Calculated properties

alpha-Al2O3 (space group R-3c), C on Al's site next to a vacancy of Al, charge +1, spin 3/2, about C1 symmetry, nucleus: O with 4 Al at 1.86 to 2.04 Å, 6.26 Å from the atom with the most spin; DFT-HSE06 (remark: a state with opposed spins is lower; the ground state is unsure); net p spin on the atom (in its PAW sphere) 0.120 electrons
amorphous In-Ga-Zn-O (In:Ga:Zn = 3:1:2), In atom (bonded to 5 O at 2.02 to 2.27 Å), non-defective cell, melt-quench realization 6; r²SCAN with semicore states (remark: such values missed their lab check, which had only other elements; a learned potential made the glass); quadrupole coupling C_Q of ¹¹⁵In -344 MHz
wurtzite ZnO (space group P63mc), Cu on Zn's site next to a vacancy of Zn, charge 0, spin 3/2, about C1 symmetry, nucleus: Zn with 4 O at 1.94 to 2.00 Å, 5.63 Å from the atom with the most spin; r²SCAN on HSE06 geometries (remark: another electronic state than HSE06's; sensitive to the k-mesh); quadrupole coupling eQVzz/h of ⁶⁷Zn 13.9 MHz; net spin on the atom (in its Voronoi cell) 0.009 electrons
dissociation of adsorbed SiI3CH3 into adsorbed CH3 and SiI3 on the Si-terminated Mo3Si(110) surface; RPBE//rev-vdW-DF2 (remark: not checked against measurements); reaction energy (each species adsorbed separately) -0.31 eV
AlCl3 adsorbed on AlN(10-10) with one NH2 on each top Al and one H on each top N, associative (non-dissociative) adsorption at 1.08 nm⁻²; rev-vdW-DF2//r²SCAN+rVV10 (remark: not checked against measurements); adsorption energy (against half a free Al2Cl6 molecule) -1.54 eV
CuAl (space group C2/m), (110) surface, outer planes as cut: Cu/Cu/Cu/Al at depths of 0.0/0.4/0.8/1.0 Å, axes: 12.1 × 4.1 × 6.9 Å; rev-vdW-DF2 (remark: not checked against measurements); surface energy (at mid-range chemical potentials) 1.92 J/m²; surface energy (Al-poor limit) 1.86 J/m²; surface energy (Al-rich limit) 1.99 J/m²
the reaction AlCl* → Al* + Cl* on Mo(110); optB88-vdW//rev-vdW-DF2 (remark: the same calculation in rev-vdW-DF2 missed its lab check); activation barrier from the adsorbed reactant 0.29 eV; energy of the transition state relative to the gas-phase reactant -2.37 eV
amorphous gallium zinc oxide with an atomic Ga:Zn ratio of 5:1, Ga atom (neighbours O at 1.82, 1.83, 1.87 and 1.87 Å; nearest metal Ga at 3.05 Å; 4.28 Å from the defect) at an O vacancy holding one H (charge 0; as H on metal; the missing O was bonded to 3 Ga; nearest metals Ga at 1.7 Å, Ga at 2.2 Å, Ga at 2.3 Å, Zn at 3.2 Å and Ga at 3.5 Å); LAK on r²SCAN geometries (remark: not checked against measurements; a learned potential made the glass; the isotropic part lacks core polarization; this form is never the stable one in HSE06); isotropic ⁶⁹Ga hyperfine coupling 82.0 MHz; principal ⁶⁹Ga hyperfine value (smallest in size) 79.3 MHz; principal ⁶⁹Ga hyperfine value (middle in size) 79.4 MHz; principal ⁶⁹Ga hyperfine value (largest in size) 87.4 MHz
Si(100)-p(2×2) (clean, buckled dimers), N atom (in C8H24N4Ta; bonded to 2 C and Ta; one of 3 alike) of reacted Ta(NMe2)5 (split into C6H18N3Ta (on Si) and 2 × C2H6N (on Si)), at a coverage of 0.85/nm²; HSE06 ΔSCF on r²SCAN+rVV10 geometries (remark: not checked against measurements; other products may be lower); core-level N 1s binding-energy shift (relative to N bonded to 2 C and Ta in gaseous Ta(NMe2)5, the mean over its unlike such atoms) 1.47 eV
amorphous SiO2 with 4.1 OH per nm², gain peak (mostly the antisymmetric Si-O stretch of O bonded to two Si) in the infrared difference spectrum (after less before, reacting groups only, field normal to the surface, 20 cm-1 line width) of the step O-H* + SiHCl3 → O-SiHCl2* + HCl, 1.5 nm² cell; r²SCAN+rVV10 (remark: not checked against measurements; one small patch, and a learned potential made the glass; the product may have lower forms); infrared intensity gained (per cell, as that of one line of the same height) 210 km/mol
an isolated pair of neutral Ca and Mo atoms, lowest electronic state found; scalar-relativistic r²SCAN; highest occupied orbital energy (0.6 Å apart) -4.89 eV; highest occupied orbital energy (0.7 Å apart) -4.82 eV; highest occupied orbital energy (0.8 Å apart) -5.75 eV; highest occupied orbital energy (0.9 Å apart) -5.20 eV; highest occupied orbital energy (1 Å apart) -4.46 eV; highest occupied orbital energy (1.1 Å apart) -4.37 eV
InGaZnO4 in the amorphous state, O atom (bonded to 2 In and 1 Ga; 3.97 Å from the defect) at interstitial H (charge -1; as H on metal; nearest metals Zn at 1.7 Å, In at 1.8 Å, Zn at 2.8 Å, In at 2.8 Å and Ga at 2.9 Å); DFT-r2SCAN (remark: such values missed their lab check; a learned potential made the glass; usually not the lowest form at this charge); quadrupole coupling C_Q of ¹⁷O 5.80 MHz; field-gradient asymmetry η 0.34
baddeleyite-type hafnium dioxide, hydrogen–scandium complex (H_{i}–Sc_{Hf}), net magnetization 1 μB (q = +1), 0 μB (q = 0); HISS + one-dimensional multiphonon theory with HSE06 coupling (remark: the host also self-traps holes; from an extrapolated curve; near or past the s-wave limit, so it only shows fast capture; such values missed their lab check badly, and real capture can be far faster); direct multiphonon capture cross-section at 300 K (hole capture at charge 0) 2e-14 cm²
gaseous ZnCl(NMe2)⁻, doublet, anion of: chloro(dimethylamido)zinc; ωB97X-D3(BJ); Zn-Cl distance 2.302 Å; Zn-N distance 1.914 Å; Cl-Zn-N angle 114 degrees
an O vacancy with added Cl near the interface of amorphous HfO2 on amorphous In2O3, 2.0 Å into the amorphous HfO2 from interface 1; HISS (remark: one site in one model; includes a wider rearrangement of the stack; the same calculation in HSE06 missed its lab check); transition level above valence band of amorphous In2O3 (+3/+1) 1.93 eV
H/Pt(111) with 22.5 H atoms nm⁻² adsorbed on the originally clean surface, reaction 1/2 H2(g) → H(surface), 0.80 nm² surface cell; rev-vdW-DF2//r²SCAN+rVV10 (remark: r2SCAN+rVV10 missed its lab check; a rebuilt layer, which a real surface needn't reach; r2SCAN+rVV10's magnetism here may be an artefact); mean reaction energy (from zero up to this coverage) -0.28 eV; mean reaction energy (from 15.0 per nm² up to this coverage) -0.07 eV
trigonal tellurium, substitutional boron (B_{Te}), under the most favourable growth conditions for the dopant, Δμ_B = 0 eV and Δμ_Te = 0 eV relative to the elemental phases; r²SCAN+rVV10 with HSE06 band edges (remark: an unsure finite-size correction; not checked against measurements); formation energy with Fermi level at valence band top (charge -1) 2.65 eV; formation energy with Fermi level at valence band top (charge -2) 3.36 eV; formation energy with Fermi level at valence band top (charge -3) 3.48 eV; formation energy with Fermi level in mid gap 2.34 eV
gas-phase protolysis Si(CH3)3(N(CH3)2) + HCl → SiCl(CH3)3 + HN(CH3)2; PBE0-D3(BJ)//ωB97X-D3(BJ); reaction enthalpy at 298 K -59.0 kJ/mol
a single Cu adatom on one layer of pseudomorphic Ru on Ir(111); r²SCAN+rVV10 (remark: the program warned about an electronic state; the added element's arrangement is assumed); distance to the nearest Ru atom (at its lowest site) 2.47 Å; height above the clean surface's outermost atom (at its lowest site) 1.85 Å; Bader charge (at its lowest site) 0.07 e; magnitude of its Hirshfeld spin moment (at its lowest site) 0.00 μB; energy in the hcp hollow less that in the fcc hollow -0.041 eV
an N dangling bond (backed by three Ga) near the interface of SiO2 on GaN(1-100), 1.0 Å into the GaN from interface 1; DFT-HSE06 (remark: one site in one model; this method failed its lab check on Si and SiC); vertical level above valence band of GaN (charge 0 to -1) 2.21 eV; relaxation energy after the vertical transition (charge 0 to -1) 0.79 eV; vertical level above valence band of GaN (charge -1 to 0) 0.66 eV; relaxation energy after the vertical transition (charge -1 to 0) 0.75 eV; mass-weighted displacement ΔQ between the charge states (0/-1) 2.1 amu^½ Å
rutile stannic oxide (space group P42/mnm, tetragonal), nitrogen-for-oxygen substitution (N_{O}), charge 0, spin 1/2, about C2v symmetry, nucleus: O with 3 Sn at 2.04 to 2.08 Å, 2.66 Å from the atom with the most spin; r²SCAN on HSE06 geometries; quadrupole coupling eQVzz/h of ¹⁷O 5.97 MHz; net spin on the atom (in its Voronoi cell) 0.001 electrons
amorphous indium zinc oxide with an atomic In:Zn ratio of 1:2, Zn atom (neighbours O at 1.92, 1.97 and 2.00 Å; H at 1.75 Å; nearest metal In at 2.78 Å; 1.75 Å from the defect) at an O vacancy holding one H (charge +1; as H on metal; the missing O was bonded to 2 In and 2 Zn; nearest metals Zn at 2.0 Å, Zn at 2.1 Å, In at 2.1 Å, In at 2.4 Å and Zn at 3.4 Å); HSE06 ΔSCF on r²SCAN geometries (remark: not checked against measurements; a learned potential made the glass; without the cell's charged background, about 0.2 eV higher per unit of positive charge); core-level Zn 2p binding-energy shift (relative to its element's mean in the defect-free film) 0.53 eV
dissociative electron ionisation of an isolated SiHBr2 molecule giving neutral SiBr2, H⁺ and 2 outgoing electrons; ωB97M-V//ωB97X-D3(BJ) (remark: not checked against measurements); thermochemical threshold energy at 0 K 15.34 eV
*CHOH → *CH + *OH on the Si-terminated (112) facet of tetragonal-phase WSi2; RPBE//rev-vdW-DF2 (remark: the surface itself rearranges); activation barrier from the adsorbed reactant 0.66 eV
thermal ALD of NiSi2 on Si-terminated NiSi2(111) using NiCl2(TMEDA) followed by SiH4, doses: 10 Pa for 2 s then 100 Pa for 10 s, with 5 s purges, tmeda: tetramethylethylenediamine; a mean-field microkinetic model on rev-vdW-DF2 (worse than guessing on published processes) (remark: this model missed its lab check; growth from the precursor alone may be false; the model has no sink for the precursor's carbon, so any that stays limits growth; some by-products' volatility is assumed; saturation is unsure, as dense layers rebuild the surface; self-limited growth, off the film's composition; the amount may depend on the film's assumed reach); net Ni growth per cycle (400 °C) 12 atoms/nm²; net Si growth per cycle (400 °C) 8.5 atoms/nm²
Cu (111), bare, reaction HfCp(NMe2)3 → C11H22HfN3* + H* (by C-H scission; HfCp(NMe2)3 = (cyclopentadienyl)tris(dimethylamido)hafnium) at a full inhibitor layer of pivalic acid (bound by tBuCOOH → C5H9O2* + ½ H2; 3.4 per nm²), less one molecule per cell,, 10 Pa gas pressure, 1.48 nm² cell; transition-state theory on optB88-vdW//r²SCAN+rVV10 (remark: not checked against measurements; an unconfirmed saddle; the inhibitors move aside, over an unknown barrier; with estimated vibrations); Arrhenius activation energy of the reaction from the adsorbed state (250 °C) 1.58 eV; log10 of the rate constant of the reaction from the adsorbed state in s⁻¹ (250 °C) -2.5; log10 of the reverse rate constant in s⁻¹ (250 °C) 6.1; log10 of the reaction probability per collision (250 °C) -9.3
PdAl intermetallic (space group P213, cubic), aluminum-site vacancy (V_{Al}); r²SCAN + dilute-defect thermodynamics (remark: this method missed its lab check on diffusion in compounds); effective (Arrhenius) formation energy at 300 °C (stoichiometric crystal) 1.79 eV; effective (Arrhenius) formation energy at 300 °C (0.2 at.% excess Al) 2.58 eV; effective (Arrhenius) formation energy at 300 °C (0.2 at.% excess Pd) 1.01 eV
rocksalt magnesia, phosphorus-for-oxygen substitution (P_{O}), net magnetization 1 μB (q = +2), 2 μB (q = +1); DFT-r2SCAN (remark: one charge is never the lowest (negative U)); mass-weighted displacement ΔQ between the charge states (+2/+1) 4.91 amu^½ Å; largest displacement of an atom between the charge states (+2/+1) 0.73 Å
gaseous InMe(OtBu), name: (tert-butoxo)(methyl)indium; ωB97M-V//ωB97X-D3(BJ) (remark: not checked against measurements); vertical ionization energy 7.31 eV; adiabatic ionization energy 6.30 eV; vertical electron affinity 1.35 eV; adiabatic electron affinity 1.77 eV; anion vertical detachment energy 1.97 eV
Bi at the Cu(111)/α-Al2O3(0001) coincidence interface with O-terminated α-Al2O3, areal solute density 1/0.72 nm⁻², commensurate 13:4 surface cells, θ = 13.9°, ε(Al2O3) = -4.2%, -4.2%; DFT-PBEsol (remark: not checked against measurements; an idealized interface, with no sites tried inside the Al2O3); segregation energy from a substitutional site in bulk Cu (negative if bound) (most stable site) -1.59 eV
gas-phase dissociative electron attachment e⁻ + ZrCl4(NCMe) → ZrCl3(NCMe) + Cl⁻, NCMe: acetonitrile; r²SCAN-D4//ωB97X-D3(BJ) (remark: not checked against measurements); thermochemical threshold energy at 0 K 1.08 eV
wurtzite AlN co-doped with Ca (16.7% of cation sites) and Ti (16.7% of cation sites), (0001) film, ε_xx = ε_yy = -3%, single SQS cell (Al32Ca8Ti8N48); DFT-PBEsol (remark: not checked against measurements); longitudinal sound speed along c at open circuit 9.25 km/s